{"formula": "CuAsSe₄", "sg": "I-4", "xc": "PBEsol", "mean atomic volume [A^3/atom]": 24.0}
{"formula": "CoNi3Au2Sn8", "sg": "Pm", "xc": "PET-OMat-S (machine-learned potential)", "shear modulus (VRH average) [GPa]": 34.81, "Young's modulus E in the Hill approximation [GPa]": 91.91, "Poisson's ratio (Voigt–Reuss–Hill average)": 0.320, "polycrystalline longitudinal elastic wave velocity vl [km s⁻¹]": 3.768, "aggregate shear-wave velocity VS [km s⁻¹]": 1.938, "θD^el [K]": 237.2}
{"formula": "InAl7As7P", "sg": "Cm", "xc": "HSE06", "calculated VBM–CBM gap [eV]": 2.03}
{"formula": "intermetallic IrRh₂Co₂Cu₃", "sg": "Fmmm", "xc": "PBEsol", "density of electronic states g(E) within roughly 0.2 eV on either side of the Fermi level [states/eV per atom]": 1.533, "spin polarization ratio near the Fermi energy [%]": -47.53, "maximum local spin moment [μ_B]": 1.546}
{"formula": "lutetium nickel silicide LuNiSi", "sg": "I4₁md", "xc": "PBEsol", "mass density [g cm⁻³]": 8.666, "⟨dNN⟩ [Å]": 2.464, "lattice parameter along the a axis [Å]": 3.872, "lattice parameter c [Å]": 13.38, "Lu-site bond length averaged over the 12 nearest neighbours [Å]": 2.955}
{"formula": "Au₄Si₂TeSe₅", "sg": "Cm", "xc": "HSE06", "calculated VBM–CBM gap [eV]": 0.69}
{"formula": "AlGeTaO₆", "sg": "P4₂nm", "case": "+2% [001] uniaxial strain", "xc": "r2SCAN", "mean atomic volume [A^3/atom]": 10.1}
{"formula": "strontium magnesium iron oxide Sr₃MgFe₂O₉", "sg": "P-3m1", "case": "(0001)-plane biaxial strain: -1.5%", "xc": "PBEsol+U", "maximum local spin moment [μ_B]": 3.044}